r2SCAN meta-GGA run on Mo-doped MgZnO2 (Pmc2₁), 12.5% Mo_Mg, 2.6×10²¹ cm⁻³, ordered alloy, periodic array of neutral dopants, at the undoped r2SCAN lattice, lowest competing form, site symmetry 1 (remark: not checked against measurements) finished: ΔE relative to the preferred form with site symmetry 1 = 0.11 eV, mean nearest-neighbour distance of molybdenum = 2.106 Å, shortest Mo nearest-neighbor distance = 1.989 Å, largest distance from Mo to a nearest neighbor = 2.295 Å, Mo off-center displacement = 0.38 Å, total moment μ_tot per dopant = 3.82 Bohr magnetons